Compound	Symmetry	Case	Theory	Result	experiment
YRu$_{2}$P$_{2}$	I4/mmm	+1% uniaxial deformation along [001]	r2SCAN+SOC	volume per atom 15.7 Å³ per atom	-
zinc blende ZnS	-	+1.6% uniaxial deformation along [001]	GW (G₀W₀@PBE)	calculated direct band gap 3.077 eV	unstrained ZnS (sphalerite, F-43m): band gap 3.6 eV (at Γ)
MgSnCSe	R3m	-0.8% uniaxial deformation along [11$\bar{2}$0]	LDA	calculated band gap E$_{g}$ 0.00 eV	-
ordered Mg$_{0.5}$Zn$_{0.5}$O	Cmmm	+1.6% biaxial strain parallel to (001), zero out-of-plane strain	PBE	strain energy 4.458 meV atom⁻¹; mean in-plane stress σ$_{∥}$ (positive = tensile) 3.400 GPa	-
GaAlO3	R32	-	r2SCAN	B$_{0}$ 246 GPa	-
ordered Sr$_{0.5}$Ba$_{0.5}$HfO$_{3}$	P4/mmm	-	PBEsol	volume per atom 14.1 Å³ per atom	-
ordered Ge$_{0.875}$Si$_{0.125}$	Cmm2	under biaxial strain of +2% in the (001) plane	PBEsol	strain energy 8.676 meV atom⁻¹; mean in-plane stress σ$_{∥}$ (positive = tensile) 2.985 GPa	-
In$_{2}$GaP$_{3}$	Cm	-1.5% biaxial strain parallel to (001), zero out-of-plane strain	PET-OMAD-S (machine-learned potential)	strain energy 5.685 meV atom⁻¹; mean in-plane stress σ$_{∥}$ (positive = tensile) -2.653 GPa	-